DFT results

crystal & space group & theory & volume [Å³ per atom] \\
\hline
Pd₂CoSn & #216 & r2SCAN & 16 \\